| Crystal | Symmetry | Theory | Computed smallest direct gap [eV] |
|---|---|---|---|
| B₅N₃PAs | Imm2 | revTPSS | 0.326 |
| TaScN₂O | Ima2 | HSE06 | 2.131 |
| ordered CaCuP₀.₅As₀.₅ | P6̄m2 | HSE06 | 1.406 |
| NbBiCa₂O₆ | R3̄ | MN12-SX | 3.191 |